Simulation summary

Crystal; Space group; Functional; Theoretical band gap [eV]
InNbO3; R3m; DFT-r2SCAN; 0.75